Compound & Case & Theory & Remark & ⁷¹Ga C_Q [MHz] \\
\hline
amorphous Ga-Zn oxide (Ga:Zn = 5:1) & Ga atom (bonded to 4 O; 3.77 Å from the defect) at interstitial H (charge +1; as a hydroxyl; nearest metals Ga at 2.4 Å, Ga at 2.5 Å, Ga at 2.7 Å, Ga at 3.1 Å and Ga at 3.4 Å) & LAK on r²SCAN geometries & such values missed their lab check; a learned potential made the glass; includes a lasting rearrangement of the glass & 13.3 \\
amorphous indium-gallium oxide (1:5 In:Ga) & Ga atom (bonded to 4 O; 3.55 Å from the defect) at an O vacancy holding one H (charge -1; as H on metal; the missing O was bonded to 3 Ga; nearest metals Ga at 1.8 Å, Ga at 1.8 Å, Ga at 2.6 Å, Ga at 3.4 Å and Ga at 3.5 Å) & HSE06 on r²SCAN geometries & such values missed their lab check; a learned potential made the glass; metals trap two of the electrons, and in HSE06 such forms are almost never as stable as charge +1; includes a lasting rearrangement of the glass & 18.3 \\